compound; space group; system; theory; remark; electron band mass [m0]
ScPb₂NbO₆; #38; (001) biaxial strain, ε = -0.5%; DFT (PBEsol); doubtful; 0.99
BaCaW₂O₈; #82; 10 GPa; DFT (LDA); -; 1.96